{"formula": "Co4NiCu(11-20) surface", "sg": "P3m1, no. 156", "case": "3.7 Å thick", "xc": "SOGGA", "work function [eV]": 4.48}
{"formula": "Ti3Rh2Pd(110) surface", "sg": "P4/mmm, no. 123", "case": "8.2 Å thick", "xc": "r2SCAN+SOC", "work function [eV]": 4.20}
{"formula": "BaCa2Mg(110) surface", "sg": "P4mm, no. 99", "case": "8.7 Å thick", "xc": "GGA-PBEsol", "work function [eV]": 2.68}
{"formula": "Ru4FeGa5(110) surface", "sg": "P4/mmm, no. 123", "case": "8.4 Å thick", "xc": "N12", "work function [eV]": 4.39}
{"formula": "ScHfP2(110) surface", "sg": "I4_1/amd, no. 141", "case": "7.4 Å thick", "xc": "GGA-PBEsol", "work function [eV]": 4.08}
{"formula": "Y6BS5", "sg": "C2/m", "case": "(100) surface, 9.4 Å film", "xc": "SG4", "work function [eV]": 3.21}
{"formula": "RhNi3Se8", "sg": "P-3m1, no. 164", "case": "freestanding sheet, number of layers: 2", "xc": "r2SCAN+D3(BJ)", "work function [eV]": 5.45}
{"formula": "V5Cr4Zn(110) surface", "sg": "P4/mmm, no. 123", "case": "8.2 Å thick", "xc": "r²SCAN", "work function [eV]": 4.87}
{"formula": "Ti2SnN", "case": "(11-20) thin film, ~8 Å thick, indexed on the ordered crystal's axes", "xc": "HSE", "work function [eV]": 3.56}
{"formula": "Mn4CuS8(001) surface", "sg": "F-43m, no. 216", "case": "13.8 Å thick", "xc": "HSEsol", "remark": "not the ground state; doubtful: this k-mesh is coarse for a metal", "work function [eV]": 5.74}
{"formula": "Ge11C(100) surface", "sg": "C2, no. 5", "case": "12.2 Å thick", "xc": "r²SCAN", "work function [eV]": 4.47}
{"formula": "FeBi2(101) surface", "sg": "I4/mcm, no. 140", "case": "6.5 Å thick", "xc": "GGA-PBEsol", "work function [eV]": 4.15}
{"formula": "Li2RuBr6", "sg": "P-31m, no. 162", "case": "freestanding sheet, number of layers: 2", "xc": "r2SCAN+D3(BJ)-ATM", "remark": "doubtful: the run may have ended in a false, metastable or unconverged electronic or spin state", "work function [eV]": 6.48}
{"formula": "La2PdAgGe2(11-20) surface", "sg": "P-6m2, no. 187", "case": "11.0 Å thick", "xc": "HISS", "work function [eV]": 3.96}
{"formula": "FeNi2", "case": "(001) film, about 9 Å thick, with Mn for the outermost Fe", "xc": "GGA-PBEsol", "work function [eV]": 4.66}
{"formula": "Sc2InS(11-20) surface", "sg": "R-3m, no. 166", "case": "5.3 Å thick", "xc": "GGA-PBEsol", "work function [eV]": 3.35}
{"formula": "Mg3Y3CuZn2(10-10) surface", "sg": "P-62m, no. 189", "case": "12.8 Å thick", "xc": "GGA-PBEsol", "work function [eV]": 3.17}
{"formula": "SrMg2PtIn", "sg": "I4mm", "case": "(100) surface, 13.1 Å film", "xc": "SOGGA", "work function [eV]": 3.30}
{"formula": "Sc3Pd7", "sg": "C2/m", "case": "(100) surface, 7.0 Å film", "xc": "HSE12s", "work function [eV]": 3.63}
{"formula": "BaAuO2(110) surface", "sg": "C2/m, no. 12", "case": "14.7 Å thick", "xc": "GGA-PBEsol", "work function [eV]": 5.30}
{"formula": "MnFe2Ni(100) surface", "sg": "I4/mmm, no. 139", "case": "6.9 Å thick", "xc": "HISS", "remark": "doubtful", "work function [eV]": 3.91}
{"formula": "Ga3NAsSb(100) surface", "sg": "Imm2, no. 44", "case": "11.2 Å thick", "xc": "MGGAC", "work function [eV]": 4.76}
{"formula": "CaPt2AlSi(100) surface", "sg": "P4/nmm, no. 129", "case": "12.4 Å thick", "xc": "GGA-PBEsol", "work function [eV]": 4.01}
{"formula": "LaIr2SnSb(100) surface", "sg": "P4/nmm, no. 129", "case": "8.8 Å thick", "xc": "rev-vdW-DF2", "work function [eV]": 4.19}
{"formula": "LaIn3Bi2", "sg": "C2/c", "case": "(001) surface, 13.8 Å film", "xc": "WC", "work function [eV]": 3.92}
{"formula": "Mg2Ga(10-10) surface", "sg": "P-62m, no. 189", "case": "13.4 Å thick", "xc": "r2SCAN+SOC", "work function [eV]": 3.92}
{"formula": "FePt3Ni4", "sg": "Immm", "case": "(010) surface, 5.6 Å film", "xc": "GGA-PBEsol", "work function [eV]": 5.26}
{"formula": "Nb3Se2", "case": "freestanding sheet", "xc": "LDA", "work function [eV]": 4.28}
{"formula": "ZrCuGa(010) surface", "sg": "Pnma, no. 62", "case": "8.3 Å thick", "xc": "HSE", "work function [eV]": 4.26}
{"formula": "HfCo4Ge6(001) surface", "sg": "I-42m, no. 121", "case": "12.8 Å thick", "xc": "GAM", "work function [eV]": 4.71}
{"formula": "BaMgIn3", "case": "(100) thin film, ~7 Å thick, outermost In replaced by Ga", "xc": "LDA", "work function [eV]": 2.96}
{"formula": "IrZn2Ge(0001) surface", "sg": "P6_3/mmc, no. 194", "case": "12.3 Å thick", "xc": "rev-vdW-DF2", "work function [eV]": 4.12}